According to r²SCAN, the neutral arsenic vacancy (V_As) (site 1 of 2) in trigonal B3N2As (P3m1, no. 156) (calculated in a cell of 48 atoms) has an average outward displacement of the defect's nearest neighbors of -0.028 Å and a largest displacement of a host atom of 0.822 Å.
At the r²SCAN level, the neutral yttrium vacancy (V_Y) (next to 1 In and 5 Se) in tetragonal Y5InSe4 (I4/m, no. 87) (calculated in a cell of 30 atoms) shows an average outward displacement of the defect's nearest neighbors of 0.000 Å and a largest displacement of a host atom of 0.174 Å.
According to r²SCAN, a neutral Rh vacancy in MnRh2TeO8 (P2/m) (24-atom cell) (remark: doubtful) has an average outward displacement of the defect's nearest neighbors of 0.042 Å and a largest displacement of a host atom of 0.117 Å.
According to r²SCAN, a neutral bismuth-on-cobalt antisite (Bi_Co) in trigonal Co2BiO6 (P-31m, no. 162) (calculated in a cell of 27 atoms) has an average outward displacement of the defect's nearest neighbors of 0.209 Å and a largest displacement of a host atom of 0.221 Å.